Computed values

Calculations on LaAu7Zn5 (Imm2) with DFT-r2SCAN yield an unscreened Drude plasma energy of 4.71 eV, a lowest of the three principal unscreened plasma energies of 4.36 eV, a lowest plasmon frequency of 11.17 eV, a localized surface plasmon resonance quality factor −ε1/ε2 at 633 nm of 0.85, an absorptance averaged over the solar spectrum in the opaque limit of 28 % and a luminous transmittance of a 10 nm thick film of 25 %.